BaAuGa2Ge (I-4m2, No. 119) was studied in r²SCAN, where its Ga–Ga nearest-neighbor distance equals 2.65 Å, its nearest-neighbour Au–Ga distance equals 2.67 Å, its nearest-neighbour Ga–Ge distance equals 2.67 Å and its nearest-neighbour Ba–Ga distance equals 3.53 Å.
LaCu3Si2 (C2/m) was studied in r²SCAN, where its nearest-neighbour Cu–Si distance equals 2.36 Å and its nearest-neighbour La–Si distance equals 3.13 Å.
Ta2Nb6V (P-1) was studied in r²SCAN, where its Nb–Nb nearest-neighbor distance equals 2.79 Å, its nearest-neighbour Nb–V distance equals 2.80 Å and its nearest-neighbour Ta–Nb distance equals 2.84 Å.
Hf2TiNi2Pd2As4 (Pm, No. 6) was studied in r²SCAN, where its nearest-neighbour Ni–As distance equals 2.40 Å, its nearest-neighbour Pd–As distance equals 2.44 Å, its nearest-neighbour Ti–As distance equals 2.51 Å and its nearest-neighbour Hf–As distance equals 2.68 Å.
AgCo2S4 (Fd-3m, No. 227) was studied in r²SCAN, where its nearest-neighbour Co–S distance equals 2.26 Å and its nearest-neighbour Ag–S distance equals 2.41 Å.
Sc2Ir (Pnma) was studied in r²SCAN, where its nearest-neighbour Sc–Ir distance equals 2.67 Å.
Within r2SCAN+rVV10, Rb2(O2)Br2 (P-3m1, No. 164) is found to have an O–O nearest-neighbor distance of 1.21 Å and a nearest-neighbour Rb–Br distance of 3.37 Å.
Mn3RhS6 (R-3) was studied in r²SCAN, where its nearest-neighbour Mn–S distance equals 2.40 Å and its nearest-neighbour Rh–S distance equals 2.40 Å.
Rb3Na2ScF9 (P-3m1, No. 164) was studied in r²SCAN, where its nearest-neighbour Sc–F distance equals 2.01 Å, its nearest-neighbour Na–F distance equals 2.21 Å and its nearest-neighbour Rb–F distance equals 3.01 Å.
Cs2Ac2NpS6 (C2/m, No. 12) was studied in r2SCAN+rVV10, where its nearest-neighbour Np–S distance equals 2.72 Å, its nearest-neighbour Ac–S distance equals 2.97 Å and its nearest-neighbour Cs–S distance equals 3.52 Å.
RbTlMgI4 (P2_1/m, No. 11) was studied in r2SCAN+rVV10, where its nearest-neighbour Mg–I distance equals 2.70 Å, its nearest-neighbour Tl–I distance equals 3.50 Å and its nearest-neighbour Rb–I distance equals 3.59 Å.
Within r²SCAN, Sc3Ni4 (R-3, No. 148) is found to have a nearest-neighbour Sc–Ni distance of 2.55 Å and a Ni–Ni nearest-neighbor distance of 2.59 Å.